Simulation summary

## Y2CS (R-3m), start: HSE06
G0W0 from HSE06 results
minimum direct G0W0 band gap (HSE06 starting point): 0.89 eV
Eg^dir − Eg (HSE06+G0W0): 0.26 eV

## Mg3ZnS4 (P-43m), start: HSE06
G0W0 from HSE06 results
minimum direct G0W0 band gap (HSE06 starting point): 5.18 eV
Eg^dir − Eg (HSE06+G0W0): 0.00 eV